Task: estimate the rev-vdW-DF2 result for Mo(OH)F4(ads) → MoF4(ads) + OH(ads) on Mo(110).
Answer: d_TS(Mo-O), breaking bond 2.66 Å, magnitude of the imaginary vibrational wavenumber at the saddle point, slab kept rigid 124 cm⁻¹, total net Bader charge of the adsorbed species in the TS geometry -1.68 e and ZPE correction to E_a,fwd -0.04 eV

Task: estimate the rev-vdW-DF2 result for the reaction MoOCl2* → MoCl2* + O* on Mo/Si-terminated tetragonal MoSi2(110).
Answer: d_TS(Mo-O), breaking bond 2.69 Å, magnitude of the imaginary vibrational wavenumber at the saddle point, slab kept rigid 72 cm⁻¹, total net Bader charge of the adsorbed species in the TS geometry -1.93 e and ZPE correction to E_a,fwd -0.03 eV